First-principles data

Within DFT (r2SCAN), the B_{Si} defect in Cu2MnSiSe4 in #121 (1/4 substitution) is found to have a lattice parameter along the a axis of 5.589 Å, a length of lattice vector c of 10.80 Å, a mean distance between the dopant and its 4 nearest neighbours of 2.092 Å and a change in average atomic volume of -2.565 %. Within hybrid DFT (HSE06), a (11-20) slab of cobalt platinum germanide CoPtGe4 in #166 (6.1 Å slab) is found to have a calculated VBM–CBM gap of 0.00 eV. Within MACE-MPA-0 (machine-learned potential), CsRb2MgBr5 in Immm is found to have a formation energy from the elements of -1.82 eV per atom. Pt2Ni3Al5 intermetallic in #10 was studied in DFT-PBEsol, where its near-Fermi-level density of states (DOS, window half-width ≈ 0.2 eV) equals 0.356 states/eV per atom. The neutral Se_{S} defect in ordered BaS0.25Se0.75 in #166 (32-atom supercell, elemental reference states) was studied in DFT (LDA) (remark: doubtful: it includes the strain energy of another functional's geometry), where its ΔEf equals 0.23 eV. A (110) slab of Ti2TaMn intermetallic in #123 (8.4 Å slab) was studied in hybrid DFT (HSE06), where its WF equals 4.47 eV. Within r²SCAN+D3(BJ), ordered GaSe0.5S0.5 in #44 is found to have an atomic volume of 23.0 A^3/atom. The (11-20) surface of PdNiIn2Bi in P3m1 (8.9 Å film) was studied in DFT (r2SCAN), where its average nearest-neighbor distance equals 2.665 Å, its geometric slab thickness excluding atomic radii equals 7.100 Å and its shortest nearest-neighbor distance equals 2.574 Å. Within rVV10, a two-dimensional structure of W4MoS7Se3 in #8 (1-layer) is found to have a calculated VBM–CBM gap of 1.63 eV. Bismuth on the iridium site (site 2 of 2) in IrTa in Pmma (1 in 12) was studied in DFT (r2SCAN), where its lattice parameter along the a axis equals 13.88 Å, its unit-cell edge length b equals 2.866 Å, its length of lattice vector c equals 4.888 Å, its mean distance between the dopant and its 12 nearest neighbours equals 2.892 Å and its change in average atomic volume equals 2.164 %. C substituting for N (site 2 of 2) in Ti4N3 in I4/mmm (6.67% C) was studied in HSEsol, where its near-Fermi-level density of states (DOS, window half-width ≈ 0.4 eV) equals 0.398 states/eV per atom. A two-dimensional structure of TlCdFBr2 in #11 (1-layer) was studied in r²SCAN+rVV10, where its calculated VBM–CBM gap equals 3.84 eV. Within DFT (r2SCAN), La4Pt2Pd6Al7Ni in #5 (two solute atoms near each other) is found to have a near-Fermi-level density of states (DOS, window half-width ≈ 0.4 eV) of 0.660 states/eV per atom and a defect–defect interaction energy (negative if attractive) of -0.064 eV. Within hybrid DFT (HSE06), the Pb2Sn4S3Se3(10-10) surface in #164 (10.8 Å slab) is found to have a calculated VBM–CBM gap of 0.74 eV. Ga2AlB2As5 in R3m was studied in DFT-PBEsol, where its polycrystalline shear modulus in the Voigt-Reuss-Hill approximation equals 54.04 GPa, its modulus of elasticity (Hill average) equals 134.1 GPa, its elastic constant C11 equals 157.8 GPa, its elastic constant C12 equals 44.97 GPa, its elastic constant C13 equals 42.52 GPa and its elastic constant C33 equals 205.4 GPa. Within DFT (r2SCAN), CdHg4Se2S3 in #5 is found to have an atomic volume of 27.4 A^3/atom. Within HSE03, the (001) surface of Ta8Pt in Fmmm (13.6 Å film) is found to have a calculated VBM–CBM gap of 0.00 eV. GaAl2BN4 in #82 was studied in PBEsol+D3, where its me* equals 0.45 mₑ. The neutral Hf_{i} defect in HfZr6In intermetallic in #123 (32-atom supercell, elemental reference states) was studied in SG4 (remark: doubtful: it includes the strain energy of another functional's geometry), where its ΔEf equals 2.86 eV. Sc4Se3STe2 in #8 was studied in r²SCAN+rVV10, where its density equals 4.650 g/cm³, its average nearest-neighbor distance equals 2.714 Å, its lattice parameter along the a axis equals 19.32 Å, its unit-cell edge length b equals 3.889 Å, its length of lattice vector c equals 6.739 Å and its β (conventional cell) equals 96.66 degrees. The Pt_{Ag} defect in yttrium ruthenium silver carbide Y2RuAgC in #123 (1/6 substitution) was studied in hybrid DFT (HSE06), where its substitutional energy equals -1.36 eV. Within r²SCAN+rVV10, the S_{Br} defect (next to 2 Mg and 1 Ni) in magnesium nickel bromide Mg2NiBr6 in #12 (1/18 substitution) is found to have a calculated widest gap in the density of states around EF of 2.433 eV and a calculated gap between the highest occupied and lowest unoccupied levels of 0.726 eV. A (10-10) slab of BaIrGa2 intermetallic in #194 (3.7 Å slab) was studied in DFT (r2SCAN), where its average nearest-neighbor distance equals 2.704 Å, its geometric slab thickness excluding atomic radii equals 2.512 Å and its shortest nearest-neighbor distance equals 2.509 Å. Within DFT-PBEsol, the neutral Va_{Al} defect in lanthanum aluminum oxide La3AlO in #221 (40-atom supercell, elemental reference states) is found to have a ΔEf of 2.66 eV. A neutral Ba interstitial in Ba2FeTaO6 in P4/mmm (30-atom cell, from the pure elements) was studied in DFT (r2SCAN) (remark: not the ground state), where its ΔEf equals 8.60 eV. Within SevenNet-0 (machine-learned potential), Ba3Sr3S2Te2Se2 in #10 is found to have a polycrystalline shear modulus in the Voigt-Reuss-Hill approximation of 19.24 GPa, a modulus of elasticity (Hill average) of 49.14 GPa, a highest Γ-point phonon frequency of the simulation cell of 217.0 cm-1, an E_mix (ref. Ba3STeSe and Sr3STeSe, both P2/m) of 29.73 meV/atom, a Poisson's ratio νH in the Hill approximation of 0.277 and a polycrystalline longitudinal elastic wave velocity vl of 3.730 km s⁻¹. Within DFT (r2SCAN), the (010) surface of Ba2CN2I2 in C2/m (11.9 Å film) (remark: doubtful: the cells may differ in a second way, such as a distortion that only some of them made, so their differences needn't come from the stated change) is found to have a surface energy γ of 0.28 J m-2. A (110) slab of scandium bismuth selenide Sc5Bi4Se in #139 (11.7 Å slab) was studied in r²SCAN+SOC (remark: doubtful: it includes the strain energy of another functional's geometry), where its surface energy γ equals 0.44 J m-2. the tantalum iron cobalt arsenide TaFeCo2As2 in #26 was studied in DFT (r2SCAN), where its atomic volume equals 13.3 A^3/atom. The Mn_{Rh} defect in RhPd7 intermetallic in #225 (1/4 substitution) was studied in DFT (r2SCAN), where its near-Fermi-level density of states (DOS, window half-width ≈ 0.4 eV) equals 1.185 states/eV per atom, its spin polarization around the Fermi energy equals -34.43 %, its total spin moment per cell equals 10.17 Bohr magnetons and its maximum spin magnetic moment on a single atom equals 4.134 Bohr magnetons. Within r²SCAN+SOC, a (010) slab of HfPt3Pd4 intermetallic in #71 (6.0 Å slab) is found to have a calculated VBM–CBM gap of 0.00 eV. Within PBEsol+D3(BJ), the (010) surface of InAlPSb in Cc (8.5 Å film) (remark: doubtful: it includes the strain energy of another functional's geometry) is found to have a surface energy γ of 0.90 J m-2.